OsAl [Pm-3m], dissolved Pt, rich limits set by the pure elements or spontaneous vacancies, ignoring other compounds by RPBE on r²SCAN geometries (remark: the same calculation in r2SCAN missed its lab check; this route is in doubt) -> Os-rich equilibrium activation enthalpy of diffusion via V_Os, with its most stable site as the zero of energy 3.98 eV, activation energy for Al-vacancy-mediated diffusion at equilibrium under Os-rich conditions, referenced to the most stable site 7.86 eV, activation energy for Os-vacancy-mediated diffusion at equilibrium under Al-rich conditions, referenced to the most stable site 3.26 eV, Al-rich equilibrium activation enthalpy of diffusion via V_Al, with its most stable site as the zero of energy 10.04 eV